Computed values

| Formula | Symmetry | Functional | N(E) within ~0.4 eV of E_F [states/eV per atom] | Degree of spin polarisation around E_F [%] | max. atomic spin moment m_s [μB] |
|---|---|---|---|---|---|
| tetragonal MnFeAl2 | P4/mmm | LDA | 1.000 | -38.78 | 2.023 |